{"compound": "LiNOZr", "space_group": "P4/mmm", "method": "r2SCAN", "mass per unit volume [g cm⁻³]": 5.04, "signed distance to the hull of all other phases (positive above) [meV per atom]": 41, "energy of cohesion [eV/atom]": 6.01}
{"compound": "K₂PtSe₂", "space_group": "Immm", "method": "r2SCAN+rVV10", "mass per unit volume [g cm⁻³]": 5.43, "signed distance to the hull of all other phases (positive above) [meV per atom]": -98, "energy of cohesion [eV/atom]": 3.74}
{"compound": "CaO₆V₂", "space_group": "C2/m", "method": "r2SCAN+rVV10", "mass per unit volume [g cm⁻³]": 3.27, "energy of cohesion [eV/atom]": 6.08}
{"compound": "AlLiP₂S₆", "space_group": "R3", "method": "r2SCAN+rVV10", "mass per unit volume [g cm⁻³]": 2.44, "signed distance to the hull of all other phases (positive above) [meV per atom]": 11, "energy of cohesion [eV/atom]": 3.85}
{"compound": "Ba₂Br₂F₄O₂U", "space_group": "I4/mmm", "method": "r2SCAN", "mass per unit volume [g cm⁻³]": 5.48, "signed distance to the hull of all other phases (positive above) [meV per atom]": -2, "energy of cohesion [eV/atom]": 5.40}
{"compound": "MgSnY", "space_group": "I4/mmm", "method": "r2SCAN", "mass per unit volume [g cm⁻³]": 5.02, "signed distance to the hull of all other phases (positive above) [meV per atom]": -66, "energy of cohesion [eV/atom]": 3.71, "density of states at the Fermi energy [per eV per atom]": 0.33}
{"compound": "PdTe", "space_group": "Fm-3m", "method": "r2SCAN", "mass per unit volume [g cm⁻³]": 9.00, "energy of cohesion [eV/atom]": 3.47, "density of states at the Fermi energy [per eV per atom]": 0.561, "observed": "PdTe (P63/mmc): cohesive energy 626 kJ/mol (heats of formation); PdTe (kotulskite, nickeline type, P63/mmc): density 9.18 g/cm³"}
{"compound": "Al₅CoTi", "space_group": "P4/mmm", "method": "r2SCAN", "mass per unit volume [g cm⁻³]": 3.81, "signed distance to the hull of all other phases (positive above) [meV per atom]": 14, "energy of cohesion [eV/atom]": 4.34, "density of states at the Fermi energy [per eV per atom]": 0.34}
{"compound": "Zr2Mo12P7", "space_group": "P-6", "method": "PBEsol", "mass per unit volume [g cm⁻³]": 8.22, "density of states at the Fermi energy [per eV per atom]": 0.73}
{"compound": "BrCu-IV", "space_group": "P4/nmm", "method": "r2SCAN+D4", "mass per unit volume [g cm⁻³]": 5.51, "signed distance to the hull of all other phases (positive above) [meV per atom]": 55, "observed": "BrCu (F-43m): density 5.05 g/cm³"}
{"compound": "GeI₆K₂Mg", "space_group": "R3", "method": "r2SCAN+rVV10", "mass per unit volume [g cm⁻³]": 4.08, "signed distance to the hull of all other phases (positive above) [meV per atom]": 58, "energy of cohesion [eV/atom]": 2.72}
{"compound": "monoclinic Ba₂BiO₆Sb", "method": "r2SCAN", "mass per unit volume [g cm⁻³]": 7.41, "signed distance to the hull of all other phases (positive above) [meV per atom]": -42, "energy of cohesion [eV/atom]": 4.83}